GeMg2O6Si (space group P1), -0.75% uniaxial strain along [001]; r²SCAN; volume 11 Å³/atom